1. bare Cu(111) surface against a hydroxylated ZrO2(-111) surface of the monoclinic phase, with 4.5 bridging OH per nm², initial uptake of dichlorobis(cyclopentadienyl)hafnium with no inhibitor, precursor at 10 Pa: transition-state theory on rev-vdW-DF2//r2SCAN+rVV10 (no better than guessing on published processes) (remark: this method missed its lab check on sticking probabilities; first steps on ideal surfaces, not a film's selectivity; the limits are for a further step that takes 1 s or no time; this approach missed its lab check on selectivity; uptake on Cu(111) may be too high) lower limit of log10 of the uptake-rate ratio Cu(111)/ZrO2 at 150 °C -9.6, lower limit of log10 of the uptake-rate ratio Cu(111)/ZrO2 at 250 °C -10.7, lower limit of log10 of the uptake-rate ratio Cu(111)/ZrO2 at 350 °C -9.8, maximum log10 ratio of uptake rates, Cu(111) over ZrO2, at 150 °C (upper bound) -2.7, maximum log10 ratio of uptake rates, Cu(111) over ZrO2, at 250 °C (upper bound) 0.3, maximum log10 ratio of uptake rates, Cu(111) over ZrO2, at 350 °C (upper bound) 1.1